Within rev-vdW-DF2, the elementary step cyclo[CH(SiI)CHCHCHCH]* → C5H5* + SiI* on C49-TiSi$_2$(021) (Si termination, cell axes a < c < b) is found to have a r(Si···C) of the scissile bond in the transition structure of 2.43 Å, a modulus of the imaginary harmonic frequency of the transition structure on a rigid slab of 111 cm-1, a Q$_{ads}$^TS (Bader, net) of -0.63 e and a ZPE difference between transition state and initial state of -0.05 eV.